With RPBE, we obtain for Zn2HgCd3S6 (Cm) (+1.2% uniaxial strain along [100]) an effective mass of electrons of 0.15 m_e.

With GGA-PBEsol, we obtain for Nb2Al2Mg3BaO12 (I4mm) an effective mass of electrons of 0.53 m_e.